r2SCAN+rVV10 gives N2Se2Sn (C2/m) a field gradient Vzz (Se) of -8.58 ×10²¹ V/m² and a field gradient's asymmetry (Se) of 0.01. r2SCAN+rVV10 gives I5LaSr (P21/m) a field gradient Vzz (Sr) of -1.87 ×10²¹ V/m², a field gradient's asymmetry (Sr) of 0.83, a quadrupole coupling size (Sr) of 13.8 MHz, a highest NQR line (Sr) of 2.17 MHz, a field gradient Vzz (La) of -4.96 ×10²¹ V/m² and a field gradient's asymmetry (La) of 0.69. r²SCAN predicts that Hf6P2S (C2/m) has a field gradient Vzz (P) of -2.22 ×10²¹ V/m², a field gradient's asymmetry (P) of 0.42, a field gradient Vzz (S) of -1.84 ×10²¹ V/m², a field gradient's asymmetry (S) of 0.53, a quadrupole coupling size (S) of 3.09 MHz and a highest NQR line (S) of 1.62 MHz. r²SCAN gives NaH2PO4·2H2O (P212121) a field gradient Vzz (Na) of 0.52 ×10²¹ V/m², a field gradient's asymmetry (Na) of 0.34, a quadrupole coupling size (Na) of 1.31 MHz, a highest NQR line (Na) of 0.666 MHz, a field gradient Vzz (P) of -3.93 ×10²¹ V/m² and a field gradient's asymmetry (P) of 0.91. r²SCAN predicts that Ag2AsS4Sb (Imma) has a field gradient Vzz (Sb) of -1.02 ×10²¹ V/m², a field gradient's asymmetry (Sb) of 0.21, a quadrupole coupling size (Sb) of 13.4 MHz, a highest NQR line (Sb) of 3.98 MHz, a field gradient Vzz (As) of -0.31 ×10²¹ V/m² and a field gradient's asymmetry (As) of 0.89. r²SCAN predicts that Fe3In2La5 (I213) has a field gradient Vzz (Fe) of -5.86 ×10²¹ V/m², a field gradient's asymmetry (Fe) of 0.40, a field gradient Vzz (In) of 7.10 ×10²¹ V/m², a field gradient's asymmetry (In) of 0.22, a quadrupole coupling size (In) of 132 MHz and a highest NQR line (In) of 22.0 MHz. r2SCAN+rVV10 predicts that BaCeCl6 (C2/m) has a field gradient Vzz (Ba) of 7.78 ×10²¹ V/m², a field gradient's asymmetry (Ba) of 0.05, a quadrupole coupling size (Ba) of 44.4 MHz, a highest NQR line (Ba) of 22.2 MHz, a field gradient Vzz (Ce) of -8.88 ×10²¹ V/m² and a field gradient's asymmetry (Ce) of 0.78. r²SCAN predicts that AgGe2LaZn (I-4m2) has a field gradient Vzz (Zn) of -2.36 ×10²¹ V/m², a field gradient's asymmetry (Zn) of 0.00, a quadrupole coupling size (Zn) of 6.96 MHz, a highest NQR line (Zn) of 2.09 MHz, a field gradient Vzz (Ge) of 9.17 ×10²¹ V/m² and a field gradient's asymmetry (Ge) of 0.40.